Simulation summary

Task: estimate the MS-B86bl result for ordered Ba1.5Ca0.5IrO4 (P-3m1).
Answer: mean density of states in a window of roughly ±0.4 eV centred on E_F 0.275 states/eV per atom, spin polarization P close to the Fermi level 13.86 % and maximum local spin moment 0.446 μB

Q: What does HLE17 give for C2H6Hg (P21/c) (remark: doubtful)?
A: The hole conductivity effective mass (directional harmonic mean) is 2.827 m0.

Task: estimate the HISS result for La2Bi2In2O (I4/mmm).
Answer: atomic volume 29 Å3/atom

Task: estimate the PBE0 result for ScAg2InS4 (P2/m).
Answer: calculated electronic band gap 2.6 eV

Task: estimate the DFT (PBEsol) result for BaPd2 (P6/mmm).
Answer: bulk modulus B_0 64 GPa

Task: estimate the vdW-DF-cx result for HfZr2S6 (C2/m).
Answer: hole conductivity effective mass (directional harmonic mean) 0.772 m0

Q: What does DFT (PBEsol) give for LaYbH2O4 (Pm) ((100) biaxial strain, ε = -2.4%) (remark: 4f levels left out)?
A: The optical transition energy (median) is 9.607 eV, the E(ε) − E(0) is 8.312 meV atom⁻¹ and the average in-plane normal stress (+ tensile, − compressive) is -4.749 GPa.

Q: What does r2SCAN meta-GGA give for FePt4Ni2Pd (Pm) (lattice parameters set to FeCo4Ni2Pd values)?
A: The calculated electronic band gap is 0.0 eV.

Task: estimate the DFT (PBEsol) result for Tl2CuMnCl6 (C2/m) (UUD spin structure).
Answer: net spin moment 0.1 μB/atom

Task: estimate the HSE06 hybrid DFT result for Zr6SnBi2 (P-62m).
Answer: min. optical phonon freq. at Γ (imag. as negative) 70.48 cm⁻¹

Task: estimate the HSE06 hybrid DFT result for uranium trialuminide (Pm-3m).
Answer: mean density of states in a window of roughly ±0.4 eV centred on E_F 0.320 states/eV per atom and maximum local spin moment 2.361 μB

Task: estimate the optB88-vdW result for HfWTi2Si4 (Pmm2).
Answer: mean density of states in a window of roughly ±0.2 eV centred on E_F 0.487 states/eV per atom

Task: estimate the HSE06+D3 result for LaF2I (R-3m) ((0001) biaxial strain, ε = +3%).
Answer: atomic volume 23 Å3/atom

Task: estimate the r2SCAN meta-GGA result for Pt2Ag (Cmcm).
Answer: mean density of states in a window of roughly ±0.4 eV centred on E_F 0.940 states/eV per atom

Q: What does rMS-RPBEl give for TaWCo3Ni3 (Amm2) (remark: doubtful: it includes the strain energy of another functional's geometry)?
A: The ΔE_f is -0.2 eV per atom.

Task: estimate the HSE06 hybrid DFT result for K2CdSiS4 (I-42m) (lattice parameters set to Ag2CdSiS4 values).
Answer: calculated electronic band gap 3.0 eV